formula & system & method & remark & result \\
\hline
bilayer In2S3 in the α-In2Se3 structure with oppositely polarized layers (octahedral sides inward, AbBcA BaCcB stacking) & at -2% biaxial strain, sites lettered from the bottom, anions in capitals & rev-vdW-DF2 & not checked against measurements; a layer's own planes slip at some shifts, so it may keep its form only by symmetry & vertical distance between the nearest atomic planes of adjacent layers 2.937 angstrom; change in electrostatic potential from the bottom vacuum to the top vacuum 13.2 mV; in-plane rigid-layer mode frequency 14.5 cm^-1; rigid-layer breathing mode frequency 25.4 cm^-1; mean on-site electrostatic potential of the top layer with respect to that of the bottom layer 12.8 mV \\
bilayer of GaSe-type Ga2SeTe (Se-Ga-Ga-Te from the bottom) on SnSe2 in AbC AbbA stacking & sites lettered from the bottom, anions in capitals, strained to a common lattice & rev-vdW-DF2 & not checked against measurements; rough, as the gap is nearly or fully closed; sensitive to the choice of valence shells & vertical distance between the nearest atomic planes of adjacent layers 2.991 angstrom \\
AbbA BcA-stacked HfSSe/GaSe heterobilayer with HfSSe on top (S-Hf-Se from the bottom) & sites lettered from the bottom, anions in capitals, strained to a common lattice & optB86b-vdW & not checked against measurements; sensitive to the choice of valence shells & vertical distance between the nearest atomic planes of adjacent layers 3.106 angstrom \\
parallel heterobilayer of MgCl2 on GaS with AbbA BcA stacking & sites lettered from the bottom, anions in capitals, strained to a common lattice & LDA & not checked against measurements & vertical distance between the nearest atomic planes of adjacent layers 3.041 angstrom; change in electrostatic potential from the bottom vacuum to the top vacuum 118.4 mV; in-plane rigid-layer mode frequency 17.9 cm^-1; rigid-layer breathing mode frequency 37.0 cm^-1 \\
antiparallel bilayer of Bi2SeTe2 in AbCaB CbAcB stacking & sites lettered from the bottom, anions in capitals & optB86b-vdW & not checked against measurements; sensitive to the choice of valence shells & vertical distance between the nearest atomic planes of adjacent layers 2.996 angstrom \\